First-principles data

TlCs<sub>3</sub>Cl<sub>4</sub> [Im-3m, #229] by a fit to the RPA's screening (on r²SCAN's bands) → reciprocal screening length 1.24 Å⁻¹
AlAcN<sub>2</sub> [P4/nmm, #129], (210) surface by r²SCAN+rVV10 (remark: perhaps lowered by a distortion) → surface energy per unit area 1.2 J/m^2
indium-doped Si–5% Ge alloy grown at 700 °C with a dopant concentration of 10^16.1 cm⁻³ by VASP (PBEsol) → log₁₀(p/cm⁻³) 16.41, acceptor energy level 0.0710 eV, supersaturation of the dopant 0.124 eV
Na<sub>2</sub>SiTeO<sub>6</sub> [P-1, #2] by r2SCAN → crystal density 4.33 g/cc, cohesive energy per atom 4.56 eV per atom
CdSbBO5 [C2/c] by r2SCAN → magnetic moment 0.0 Bohr magnetons per atom
Li2UO4 [Cmce] by r2SCAN → crystal density 6.29 g/cc, energy above the convex hull of competing phases 16 meV/atom, cohesive energy per atom 5.76 eV per atom
Y3Ni7B2 [R-3m], (0001) surface by PET-MAD → transition-state energy for N<sub>2</sub> dissociation (MLIP energies and geometries) -0.37 eV, ΔE<sub>ads</sub> of undissociated N<sub>2</sub> (relaxed and computed with an ML potential) -1.59 eV, co-adsorption energy of neighbouring N<sub>2</sub> fragments from a machine-learning interatomic potential at its own optimised geometries -1.80 eV
0.5 µm GaAs film with a doping density of 1 × 10^15 cm^-3 by band-to-band tunnelling in the simulated diode, from HSE06-matched PBE bands → log10(J<sub>tunnel</sub>) at V<sub>BR</sub> -10.8 A/cm²
Ba<sub>2</sub>P<sub>2</sub>Se<sub>6</sub> [P2<sub>1</sub>/c, #14] by HSE06 → theoretical band-gap energy 3.1 eV
Sc2Ir3Si5 [C2/c], interstitial H by r2SCAN → binding energy for single-H insertion -0.38 eV, lattice volume expansion due to a single hydrogen interstitial 4.5 Å^3, change in the cell's net magnetic moment due to a single hydrogen interstitial 0.00 Bohr magnetons
layer of MgZn<sub>2</sub>CdSe<sub>4</sub> on +1%-strained Ga<sub>3</sub>InAs<sub>4</sub>, starting with the cation plane by VASP (LAK) (remark: positive if it keeps its carrier in the second material) → valence band discontinuity 1.46 eV, offset between the conduction band minima -0.0281 eV
Li-doped CuI (10^18 cm⁻³) grown at 250 °C with an anion share of 1 by VASP (PBEsol with hybrid band edges) → log₁₀(p/cm⁻³) 19.19, acceptor energy level 0.150 eV
phoenicochroite (CrPb<sub>2</sub>O<sub>5</sub>), Tl<sub>Pb</sub> by the study of a defect (r²SCAN, against HSE06's band edges) → defect formation energy at mid-gap under the most favorable growth conditions 0.84 eV
SrRh2 [P63/mmc] by r2SCAN → formation energy per atom -0.3 eV per atom
ThCr2Si2-type Co<sub>2</sub>BaAs<sub>2</sub>, (001) surface, no spin by r2SCAN → electron work function 1.8 eV
RuLa<sub>2</sub> [I4/mcm, #140], (310) surface by PBE → surface energy per unit area 0.6 J/m^2
Ca2Ir [I4/mcm], (110) surface by PBE → electron work function 2.6 eV
NbTiSi<sub>3</sub>Sb [Cmcm, #63] by r2SCAN → magnetic moment 0.0 Bohr magnetons per atom
InBaGeH [R3m, #160], (0001) surface by r²SCAN+rVV10 → surface energy per unit area 0.4 J/m^2
SnTi<sub>3</sub>N<sub>2</sub> [P6<sub>3</sub>/mmc, #194] by r2SCAN → crystal density 6.37 g/cc, energy above the convex hull of competing phases 34 meV/atom, cohesive energy per atom 5.88 eV per atom, D(E<sub>F</sub>) 0.60 per eV per atom
4H-SiC, doped with 10^17.5 cm⁻³ Al, grown at 1400 °C with anion share 1 by our DFT code (r²SCAN) (remark: an upper limit) → log₁₀ of the concentration of compensating charges in cm⁻³ 12
Cs2Zn3S4 [Ibam] by r2SCAN → crystal density 4.23 g/cc, energy above the convex hull of competing phases -35 meV/atom, cohesive energy per atom 3.13 eV per atom [experiment: density 4.22 g/cm³ (Cs2Mn3S4 type, directly measured density)]
BP doped to 10^19.6 cm⁻³ with beryllium, grown at 1050 °C in 10^−1 bar of hydrogen with the anion chemical potential a fraction 0.5 of the way from the anion-poor to the anion-rich limit, and subsequently annealed at 600 °C by HSE (25% exact exchange, 33% in cubic BN) defect energies in mass action (remark: in holes, at the solubility limit) → doping limit in cm⁻³ (log10) 18.34
Zr<sub>3</sub>Y<sub>2</sub>C<sub>4</sub> [R-3m, #166] by r2SCAN → formation energy per atom -0.8 eV per atom
Sr3Y5Pt8 [Pm-3m] by r2SCAN → crystal density 10.63 g/cc, energy above the convex hull of competing phases 116 meV/atom, cohesive energy per atom 5.53 eV per atom, D(E<sub>F</sub>) 0.45 per eV per atom
Ir2Si [Pnma], (011) surface by r2SCAN → surface energy per unit area 2.3 J/m^2
Tl knocked out of GaSb at +1% strain by PBEsol Born-Oppenheimer dynamics → displacement threshold T<sub>d</sub> 6.13 eV
Be-doped GaSe (10^17.5 cm⁻³) grown at 600 °C with an anion share of 0 by our DFT code (r²SCAN) → log₁₀(p/cm⁻³) 16.72, log10 dopant solubility [cm^-3] 17.08, supersaturation of the dopant 0.137 eV
Nb<sub>3</sub>YN<sub>6</sub> [Cm, #8] by r2SCAN → crystal density 5.28 g/cc, cohesive energy per atom 6.42 eV per atom
BiCa<sub>2</sub>I [R-3m, #166], Na<sub>Ca</sub> by a hydrogen-like model (on r²SCAN+rVV10's band mass) (remark: a hydrogen-like estimate) → acceptor ionisation energy (E<sub>A</sub> − E<sub>V</sub>) 0.06 eV, distance of the deepest charge transition level from the closer band edge 0.06 eV
HfSc<sub>2</sub> [C2/m, #12] by r2SCAN (remark: the magnetic order is undecided) → magnetic moment 0.2 Bohr magnetons per atom
PbTeO3 [P41] by HSE06 → theoretical band-gap energy 3.8 eV